Simulation summary

DFT-HSE06 run on Mg3Cd2HgS6 [C2/m] (remark: doubtful: it includes the strain energy of another functional's geometry) finished: MgHgS2–MgCdS2 mixing energy (R-3m endmembers as reference) = -1.903 meV atom⁻¹